[PBEsol] Ca2 Ge1 Pd4 Sb1 (space group Pmn2_1): density ρ = 7.54 g/cm3, Fermi-level density of states = 0.32 per eV per atom
[r²SCAN] Ag3 Tm1 Zn2 (space group C222_1): formation energy = -0.27 eV per atom
[HSE06] KSrTiOsO6 (space group Fddd): net magnetization = 0.00 μ_B/atom
[HSE06] calcite-type VBO3 (space group R-3c): HSE06 band gap reduction on ferromagnetic spin alignment = 0.18 eV, HSE06 band gap in the ferromagnetic state = 2.81 eV
[r2SCAN+U] K3MnO4 (space group I-42m): net magnetization = 0.00 μ_B/atom
[HSE06] K3 O4 V1 (space group Pmn2_1): calculated energy gap = 5.36 eV
[r2SCAN+rVV10] Y2CI2 (space group P-3m1): net magnetization = 0.00 μ_B/atom
[r²SCAN] Mn1 O4 V1 (space group P2_1/c): density ρ = 4.93 g/cm3, atomization energy per atom = 5.54 eV per atom, Fermi-level density of states = 0.138 per eV per atom
[HSE06] HgCdAl4O8 (space group F-43m): calculated energy gap = 3.51 eV
[r²SCAN] B4 Hf1 Ti2 (space group Immm): average volume per atom = 10.3 Å^3/atom
[r2SCAN+rVV10] Br4 K1 Mo1 (space group Cmcm): density ρ = 3.99 g/cm3, atomization energy per atom = 3.21 eV per atom
[PBE] Ge3 Pt1 Sr1 (space group I4mm): net magnetization = 0.00 μ_B/atom
[r²SCAN] Al1 Sc1 Zn1 (space group Cmcm): formation energy = -0.47 eV per atom
[r2SCAN+U+rVV10] MnCl2 (space group Pn-3m): calculated energy gap = 4.70 eV
[r²SCAN] Dy2 Hg1 Rh1 (space group Fm-3m): formation energy = -0.69 eV per atom
[r²SCAN] Ir2 Np1 Si2 (space group P4/nmm): largest site-resolved magnetic moment = 3.58 μB, saturation magnetisation μ_0M_s = 0.00 T, abs((N_↑ − N_↓)/(N_↑ + N_↓)) at EF = 0.0 %, lowest energy among non-FM spin configurations, referenced to FM = -19 meV per magnetic atom